Simulation summary

crystal, symmetry, method, absorption of a small sphere in water (400 to 700 nm) [μm²/μm³], absorption of a small sphere in water (700 to 1350 nm) [μm²/μm³]
ZnBa2Ge2, No. 12, r²SCAN, 14, 5.8